Computed values

LDA predicts that a sheet of ScSbSeTe2 (R3m) (1 layer) (remark: doubtful) has an ionization energy of 4.66 eV.